Simulation summary

At the HSE06 ΔSCF on r2SCAN geometries level, a substitutional magnesium impurity at the aluminum site adjacent to a substitutional scandium impurity at the aluminum site (Mg(Al)–Sc(Al)) in aluminum nitride (charge -1, atom: Mg with 4 N at 2.01 to 2.04 Å, part of the defect) (remark: such values missed their lab check, which had only other elements; the frozen core may make Mg's shifts 10 to 20% too large) shows a core-level Mg 2p binding-energy shift (relative to Mg on Al's site at charge -1) of 0.02 eV.
At the r2SCAN ΔSCF level, a gallium antisite on the arsenic site adjacent to a substitutional magnesium impurity at the gallium site (Ga(As)–Mg(Ga)) in gallium(III) arsenide (charge -1, atom: Mg with 3 As at 2.52 to 2.53 Å and 1 Ga at 2.93 Å, part of the defect) (remark: such values missed their lab check, which had only other elements; one k-point can split like atoms by about 0.3 eV; the frozen core may make Mg's shifts 10 to 20% too large) shows a core-level Mg 2p binding-energy shift (relative to Mg on Ga's site at charge -1) of 0.71 eV, an initial-state part of the Mg 2p shift (relative to Mg on Ga's site at charge -1) of 0.81 eV and a final-state (screening) part of the Mg 2p shift (relative to Mg on Ga's site at charge -1) of -0.10 eV.